V$_2$Nb$_2$SrO$_{11}$ in Cm, free holes / HSE06+SOC / maximum power factor per unit relaxation time (PF/τ) at 300 K 8.4 ×10¹⁰ W/(m K² s) / maximum power factor per unit relaxation time (PF/τ) at 600 K 21 ×10¹⁰ W/(m K² s) / maximum power factor per unit relaxation time (PF/τ) at 900 K 28 ×10¹⁰ W/(m K² s)